bare Ru(0001), tricarbonyl(trimethylenemethane)ruthenium adsorbed on a full inhibitor layer of (dimethylamino)trimethylsilane (bound by SiMe3(NMe2) → SiC5H14N* + ½ H2; 1.9 per nm²), less one molecule per cell,, 1.57 nm² cell, gas at 10 Pa by transition-state theory on rev-vdW-DF2//r2SCAN+rVV10 (remark: not checked against measurements; with estimated vibrations) -> log₁₀ of the equilibrium fractional surface coverage of the undissociated molecule at 250 °C, reactions excluded 0.0
HNMe2 adsorbed on bare Ni(111), coverage 1.20 per nm², intact by rev-vdW-DF2 -> min. d(N–Ni), adsorbate N to surface Ni 2.05 Å
activated complex in the gas-phase protolytic reaction between SiHCl3 and H2O2 that yields SiCl3OOH and H2, singlet path by ωB97X-D3(BJ) -> incipient H–H bond length 1.11 Å, MBO(H–H) for the bond being formed 0.35
monoclinic HfO2 (space group P21/c), Hg on Hf's site, charge -2, atom: O with 2 Hf at 1.96 to 2.05 Å and 1 Hg at 2.22 Å, 2.2 Å from the defect by r2SCAN ΔSCF (remark: such values missed their lab check) -> O 1s binding energy shift with respect to the corresponding site in the pristine bulk -0.99 eV, O 1s core-level binding energy shift relative to the average over O sites in the perfect crystal -1.23 eV, O 1s BE shift due to initial-state effects, relative to the same lattice site in the pristine bulk -0.76 eV, screening contribution to the O 1s binding-energy shift with respect to the corresponding site in the pristine crystal -0.23 eV